Y2PdGa (Fm-3m), (110) facet, 5.0 Å thick
functional: HSE06
work function: 3.3 eV

SrPd4In6 (I-42m), (100) facet, 10.5 Å thick
functional: r²SCAN+D3(BJ)-ATM
work function: 4.2 eV

WGe2 (tungsten digermanide) (I4/mmm), (101) facet, 6.1 Å thick
functional: TASK
work function: 4.8 eV

ε-Au3In, (001) facet, 15.4 Å thick
functional: GGA-PBEsol
work function: 4.7 eV

CaMgIn (P4/nmm), (100) facet, 13.3 Å thick
functional: BEEF-vdW
work function: 3.5 eV

ordered TiTa0.5Nb0.5C2 (P4mm), (110) facet, 8.8 Å thick
functional: GGA-PBEsol
work function: 3.9 eV

Ni3Ga2Al (P4/mmm), (110) surface, 8.1 Å film
functional: HSE12
remark: doubtful
work function: 4.8 eV

ScNi5Al4 (P4/mmm), (110) surface, 8.2 Å film
functional: LDA
work function: 4.4 eV

AsTe2 (P-3m1), (0001) surface, 10.9 Å film
functional: HLE17
work function: 6.2 eV

MgZrPdZn (F-43m), (110) surface, 13.7 Å film
functional: r²SCAN+SOC
work function: 3.9 eV

Nb2TiSe6, Cl substituting for Se (next to 1 Nb and 2 Ti) in a sheet, 1 in 18
functional: r²SCAN+rVV10
work function: 5.3 eV

MgPt2In (I4/mmm), (100) facet, 8.3 Å thick
functional: HISS
work function: 4.1 eV